r2SCAN meta-GGA run on MnCo2Si [Imm2] finished: crystal density = 7.35 g/cm³, energy above the lowest-energy combination of other phases = 198 meV/atom, atomisation energy per atom = 4.63 eV per atom, DOS at E_F = 0.51 per eV per atom
r²SCAN+rVV10 run on AgTe2 [Pa-3] finished: volume = 28.1 Å³/atom
r2SCAN meta-GGA run on Ru2LaSi2 [I4/mmm], spin polarisation off finished: net spin moment = 0.00 Bohr magnetons per atom
r²SCAN+rVV10 run on KRuP [P4/nmm] finished: compression modulus = 22 GPa
r2SCAN meta-GGA run on RuNi2Sc6 [Immm] (remark: the crystal is unstable) finished: energy released on H2 uptake = 2.26 eV per molecule
r2SCAN meta-GGA run on (10-12) Al2Fe3Ge surface [P63/mmc] finished: surface energy per unit area = 1.60 J/m2
r²SCAN+U run on CaVSiO5 [C2/c] finished: spin-spiral energy gain over the lowest collinear state = 0.0 meV per magnetic atom, fraction of the spin-twist energy cost canceled by competing exchange interactions = 30 %, canting angle from collinear alignment of the spin spiral's closest spins that rotate relative to each other = 0.00 °, twist rate of the spin spiral = 0 ° per nm
r2SCAN meta-GGA run on (11-21) In7Sr2 surface [P-3m1] finished: surface energy per unit area = 0.55 J/m2
r2SCAN meta-GGA run on HfMn [Pm-3m] finished: volume = 17.8 Å³/atom
r2SCAN meta-GGA run on MgPbO3 [R-3] finished: theoretical energy gap = 1.53 eV
r2SCAN meta-GGA run on Cd3RhK [Cmmm] finished: crystal density = 6.01 g/cm³, energy above the lowest-energy combination of other phases = 129 meV/atom, atomisation energy per atom = 1.93 eV per atom, DOS at E_F = 0.53 per eV per atom
r²SCANh run on P2-sodium cobalt oxide finished: theoretical energy gap = 3.24 eV
r2SCAN meta-GGA run on TiAuAl [P63/mmc] finished: ΔE_f = -0.56 eV per atom
r2SCAN meta-GGA run on LaCa2SbO6 [Pc], spin polarisation off finished: ΔE_f = -2.92 eV per atom
r2SCAN meta-GGA run on Ta2TiO6 [P42/mnm] finished: crystal density = 8.05 g/cm³, energy above the lowest-energy combination of other phases = 23 meV/atom, atomisation energy per atom = 7.20 eV per atom, DOS at E_F = 0.07 per eV per atom
r2SCAN meta-GGA run on Ga2Co3B2 [Cmmm] finished: net spin moment = 0.33 Bohr magnetons per atom
r2SCAN meta-GGA run on (111) GaZr2 surface [I4/mcm] finished: surface energy per unit area = 1.92 J/m2
r²SCAN+U run on Ni4BaO8 [R-3m] finished: crystal density = 4.68 g/cm³, energy above the lowest-energy combination of other phases = 48 meV/atom
r²SCANh run on Sr4Ge3O10 [Cmce] finished: net spin moment = 0.00 Bohr magnetons per atom
r²SCAN+rVV10 run on In3SbTe2 [Immm] finished: crystal density = 6.92 g/cm³, energy above the lowest-energy combination of other phases = 43 meV/atom, atomisation energy per atom = 2.94 eV per atom, DOS at E_F = 0.27 per eV per atom
r²SCAN+rVV10 run on γ-dicalcium silicate finished: ΔE_f = -3.37 eV per atom [measured: formation enthalpy -2312.6 kJ/mol (γ, 298 K)]
HSE06 hybrid DFT run on CuAlTe2 [I-42d] finished: theoretical minimum direct band gap = 2.27 eV [measured: band gap 2.06 eV (chalcopyrite, 300 K)]
an optimally tuned hybrid (PBE-based) run on AlZn2CuTe4 [I-42m] finished: tuned short-range Hartree–Fock exchange fraction = 34.1 %, quadratic spread of the Wannier function used to tune the functional = 3.41 Å²
r2SCAN meta-GGA run on (111) zinc-blende ruthenium nitride surface finished: surface energy per unit area = 0.99 J/m2